Formula & Symmetry & Case & Functional & Remark & ΔE$_{sub}$ [eV] \\
\hline
cadmium aluminum sulfide CdAl$_2$S$_4$ & I-4, #82 & aluminum-site silicon (Si$_\text{Al}$) (site 1 of 2), 1 in 10 & PET-OMat-S (machine-learned potential) & - & 1.85 \\
fluorite-type CoSi$_2$ & - & cobalt-site palladium (Pd$_\text{Co}$), 1 in 8 & PET-OMat-S (machine-learned potential) & - & 0.56 \\
barium niobium oxide BaNbO$_3$ & P6$_3$/mmc, #194 & barium-site lanthanum (La$_\text{Ba}$) (site 1 of 2), 1 in 6 & LDA & - & 0.17 \\
corundum-type Rh$_2$O$_3$ & - & rhodium-site nickel (Ni$_\text{Rh}$), 1 in 16 & vdW-DF-cx & doubtful: it includes the strain energy of another functional's geometry & -0.27 \\
In$_3$GaTeSe$_3$ & P3m1, #156 & tellurium-site sulfur (S$_\text{Te}$), 1 in 4 & revPBE+D3(BJ) & doubtful: it includes the strain energy of another functional's geometry & -0.98 \\
CaPd$_5$ intermetallic & P6/mmm, #191 & palladium-site gold (Au$_\text{Pd}$) (8-fold site), 1 in 30 & MACE-MPA-0 (machine-learned potential) & - & -0.30 \\
indium aluminum oxide InAlO$_3$ & R3c, #161 & indium-site lead (Pb$_\text{In}$), 1 in 8 & RPBE & doubtful: it includes the strain energy of another functional's geometry & 2.35 \\
H$_6$AlO$_4$Cl & C2/c, #15 & chlorine-site sulfur (S$_\text{Cl}$), 1 in 4 & RPBE & doubtful: it includes the strain energy of another functional's geometry & 3.09 \\